Calculated properties

| Formula | Space group | Functional | Mean Bader atomic volume of palladium [Å3] | Mean Bader atomic volume of platinum [Å3] | Mean Bader atomic volume of indium [Å3] | Mean Bader atomic volume of boron [Å3] |
|---|---|---|---|---|---|---|
| Pd2Pt4In2B | I4/mmm, no. 139 | r2SCAN | 15.6 | 18.2 | 14.4 | 5.2 |